Computed values

formula & space group & functional & remark & E$_{form}$ [eV/atom] \\
\hline
Cd2InN & Cmcm & LDA & doubtful: it relaxed to a cell whose proportions differ from the given one's by over 8% & 0.17 \\
TaNiSi & F-43m & PBEsol & - & -0.38 \\
RuCo$_3$GeSi$_3$ & #146 & r2SCAN & - & -0.40 \\
In$_6$P$_5$N & #157 & PBEsol & - & -0.13 \\